SrTi3O7 (P21/m), ε_[100] = -2%, uniaxial | HSE06 | calculated Eg^dir 4.344 eV
MgCu2SiSSe3 (Cm), +0.8% biaxial strain parallel to (001) | SCAN+rVV10 | calculated Eg^dir 1.333 eV
CaSiP2O8 (C2/c), uniaxial [001] strain of -3.6%, laterally clamped | PBEsol | calculated Eg^dir 5.888 eV
C5H13N3O3 (P-1), -2% biaxial strain parallel to (001) | TASK | calculated Eg^dir 4.638 eV